r2SCAN+U run on cobalt gallium titanium oxide (CoGa2TiO6) (space group C2/c, no. 15) finished: net magnetic moment = 0.00 μB per atom
r2SCAN+U run on niobium vanadium oxide (Nb2VO4) (space group P1, no. 1) (remark: the magnetic order is undecided) finished: net magnetic moment = 0.05 μB per atom
DFT (r2SCAN) run on iron ruthenium aluminum boride (FeRu4AlB2) (space group P-6m2, no. 187) finished: net magnetic moment = 0.00 μB per atom
DFT (r2SCAN) run on zinc indium nitride (Zn3InN3) (space group P42/nmc, no. 137) finished: net magnetic moment = 0.00 μB per atom
DFT (r2SCAN) run on ScFe4Si2 (space group Pnnm) finished: net magnetic moment = 0.00 μB per atom
DFT (r2SCAN) run on titanium silicide (Ti4Si) (space group Ibam, no. 72) (remark: the magnetic order is undecided) finished: net magnetic moment = 0.00 μB per atom
DFT (r2SCAN) run on copper aluminum oxide (Cu5AlO4) (space group Pnna, no. 52) finished: net magnetic moment = 0.00 μB per atom
r2SCAN+rVV10 run on CoAgAs (space group P4/nmm) finished: net magnetic moment = 0.23 μB per atom
DFT (r2SCAN) run on B6LiNa5O12 (space group P1, no. 1) finished: net magnetic moment = 0.00 μB per atom
DFT (r2SCAN) run on copper tungsten oxide (CuWO3) (space group P-62m, no. 189) finished: net magnetic moment = 0.00 μB per atom
r2SCAN+rVV10 run on Ag2CoGe2Te5 (space group Pmma, no. 51) finished: net magnetic moment = 0.00 μB per atom
DFT (r2SCAN) run on lanthanum tungsten nitride (LaW2N3) (space group I-4m2, no. 119) finished: net magnetic moment = 0.00 μB per atom